Calculated properties

1. LaCo4Ga (P-6m2, no. 187): r2SCAN magnetization 0.71 T, spin polarisation P(EF) -52 %
2. NaLi3Rh2O6 (C2/m): r2SCAN magnetization 0.20 T, spin polarisation P(EF) -100 %
3. NbFeNiRu (Pmmm, no. 47): r2SCAN magnetization 0.57 T, spin polarisation P(EF) -55 %
4. Co2NbIn (Fm-3m, no. 225): r2SCAN magnetization 0.40 T, spin polarisation P(EF) 95 %
5. Rb2KPuBr6 (P21/c): r2SCAN+U magnetization 0.15 T
6. AlCrSe3 (Pnma): r2SCAN magnetization 0.29 T
7. Sr4CuTi3O12 (Im-3m, no. 229): r2SCAN magnetization 0.071 T, spin polarisation P(EF) 0.0 %
8. Rb2TlNpF8 (I-4m2, no. 119): r2SCAN magnetization 0.10 T
9. TaNbCrMn (F-43m, no. 216): r2SCAN magnetization 0.14 T, spin polarisation P(EF) -57 %
10. Cs2BaTa6O3Br15 (P-31c, no. 163): r2SCAN+rVV10 magnetization 0.016 T, spin polarisation P(EF) -100 %
11. CrFe3Ir12 (P4/mmm, no. 123): r2SCAN magnetization 0.13 T, spin polarisation P(EF) -4 %
12. CuN4H12I4 (C2/m): r2SCAN+U+rVV10 magnetization 0.037 T
13. VNiRuGa (F-43m, no. 216): r2SCAN magnetization 0.45 T, spin polarisation P(EF) 95 %
14. TiZnBi (I4/mmm): r2SCAN magnetization 0.055 T, spin polarisation P(EF) -5 %
15. RbNiNp2S4 (Cmcm, no. 63): r2SCAN magnetization 0.43 T, spin polarisation P(EF) 100 %
16. Sn2MoF8 (P-1, no. 2): r2SCAN+U+rVV10 magnetization 0.14 T